GaInO4Zn [P2/m], zinc divacancy (V(Zn)–V(Zn)), no cation disorder, lowest-energy defect geometry at each charge
functional: r²SCAN
remark: the pair may not be bound; the supercell may bias an open shell's anisotropy; not checked against measurements
dΔE_f/dε for (001) in-plane biaxial strain (positive in tension), q = -3, εF = 0 at the VBM: -195 meV/%
first derivative of the defect formation energy with respect to tensile strain, [100] uniaxial stress, q = -3, Fermi level pinned at the top of the valence band: -42 meV/%

MoCl4(g) + 4/3 (CH3)3CNH2(g) = Mo(s) + 4/3 CH3C(CH2)CH3(g) + 2/3 N2(g) + 4 HCl(g)
functional: CCSD(T) with measured sublimation enthalpies
reaction enthalpy at 298 K: 0.85 eV

AlF2 adsorbed on Pt(111)
functional: RPBE//rev-vdW-DF2
remark: the same calculation in rev-vdW-DF2 missed its lab check
formation energy relative to Al(s), HF(g) and H2(g): -3.75 eV

the gas-phase reaction SiH3(OSiMe3) → SiH2 + SiMe3(OH)
functional: PBE0-D3(BJ)
modulus of the imaginary harmonic frequency of the transition structure: 1586 cm^-1
RTS(Si-H) for bond breaking: 1.632 angstrom
RTS(Si-O) for bond breaking: 1.853 angstrom
dTS(O-H), forming bond: 1.236 angstrom